Computed values

According to rev-vdW-DF2//r2SCAN+rVV10, the reaction O-InMe2* + H2O + H2O → O-InMe(OH)* + CH4 + H2O (co-reactant's ligand exchange; following O-H* + InMe3 → O-InMe2* + CH4; the grafted In is bonded to one O and one OH of the surface) on α-cristobalite SiO2(101) with 4.9 single Si-OH groups per nm² (lateral cell area of 1.63 nm²) (remark: not checked against measurements) has a coadsorption energy of the two molecules prior to reaction (negative when bound) of -1.22 eV, an overall reaction energy, from separated reactants to separated products of -0.71 eV, a reaction energy at the most stable site found, from separated reactants to separated products of -0.89 eV, a product-complex energy relative to the separated reactants (products adsorbed, not yet desorbed) of -1.83 eV and an E(both gaseous products desorbed) − E(both adsorbed) of 1.12 eV.
At the ωB97M-V//r2SCAN+rVV10 level, the etch step (*Si)2(*SiH)Si(OH) + H2O(g) + H2O(g) → (*Si)(*SiH)Si(OH)2 + *SiH + H2O(g) (H2O breaking the Si-Si back bond, with a second H2O as the proton's relay) on silicon (100)-(2×1) with a single hydrogen on each dimer atom (A = 1.18 nm² per surface cell) (remark: not checked against measurements) shows a coadsorption energy of the two molecules before reaction (negative = bound) of -0.93 eV, a net reaction energy including product desorption, relative to the separated reactants of -0.41 eV, a reaction energy from the separated reactants to the separated products, at the best site found of -0.46 eV, a final-state energy before desorption, relative to the separated reactants of -0.83 eV and a product desorption energy of 0.42 eV.